hexagonal EuGe2 [P6/mmm] by DFT-LDA (remark: doubtful) => electronic density of states near the Fermi level (within about 0.2 eV) 0.764 states/eV per atom, degree of spin polarisation around EF 47.76 %
LiVO2 [R-3m] by revPBE => electronic density of states near the Fermi level (within about 0.2 eV) 0.536 states/eV per atom, mean Fermi velocity ⟨vF⟩ 2.865 10⁵ m/s
tetragonal TiCoNiSi6 [I4mm], at 6 GPa by r2SCAN meta-GGA => electronic density of states near the Fermi level (within about 0.2 eV) 0.294 states/eV per atom
FeO [Fm-3m], -1% biaxial strain in the (001) plane by DFT-LDA (remark: doubtful) => electronic density of states near the Fermi level (within about 0.2 eV) 0.992 states/eV per atom, degree of spin polarisation around EF -42.18 %
trigonal PdCo2 [P-3m1] by GGA-PBE => electronic density of states near the Fermi level (within about 0.2 eV) 0.900 states/eV per atom, mean Fermi velocity ⟨vF⟩ 3.633 10⁵ m/s, degree of spin polarisation around EF -62.63 %, largest atomic spin magnetic moment 1.803 μB
PdAg3 [I4/mmm], -1.5% uniaxial strain along [001] by GGA-PBEsol => electronic density of states near the Fermi level (within about 0.2 eV) 0.289 states/eV per atom, mean Fermi velocity ⟨vF⟩ 9.999 10⁵ m/s
NiSb2 [Pnnm], +1.6% biaxial strain in the (010) plane, other dimensions held by r2SCAN+rVV10 => electronic density of states near the Fermi level (within about 0.2 eV) 0.396 states/eV per atom
orthorhombic TiNbRh4Al2 [Pmm2], on the lattice of TiNbCo4Al2 by r2SCAN+rVV10 => electronic density of states near the Fermi level (within about 0.2 eV) 0.572 states/eV per atom
orthorhombic ZrMo2NbN4 [Cmmm] by GGA-PBEsol => electronic density of states near the Fermi level (within about 0.2 eV) 0.592 states/eV per atom
orthorhombic PdNiAg2 [Pmmm] by r2SCAN meta-GGA (remark: doubtful) => electronic density of states near the Fermi level (within about 0.2 eV) 0.705 states/eV per atom, degree of spin polarisation around EF -57.22 %
hexagonal YPtMg [P-62m] by LAK => electronic density of states near the Fermi level (within about 0.2 eV) 0.692 states/eV per atom
orthorhombic AlSb [Cmcm], -3% uniaxial strain along [010] by r2SCAN+D3(BJ)+SOC => electronic density of states near the Fermi level (within about 0.2 eV) 0.354 states/eV per atom, E(ε) − E(0) 1.518 meV per atom, uniaxial stress (tension positive) -0.870 GPa
rhombohedral Co3NiGe4 [R3], +1.6% biaxial strain in the (0001) plane, other dimensions held by GGA-PBE (remark: doubtful: the k-mesh, or the interpolation on it, may be too coarse) => electronic density of states near the Fermi level (within about 0.2 eV) 0.451 states/eV per atom
Pt [Fm-3m] by WC => electronic density of states near the Fermi level (within about 0.2 eV) 1.778 states/eV per atom, mean Fermi velocity ⟨vF⟩ 4.323 10⁵ m/s
tetragonal Ca2LaTaN4 [I-4m2], at 6 GPa by WC (remark: doubtful) => electronic density of states near the Fermi level (within about 0.2 eV) 0.053 states/eV per atom
rhombohedral Sn2NCl [R-3m] by GGA-PBE => electronic density of states near the Fermi level (within about 0.2 eV) 0.217 states/eV per atom, mean Fermi velocity ⟨vF⟩ 5.257 10⁵ m/s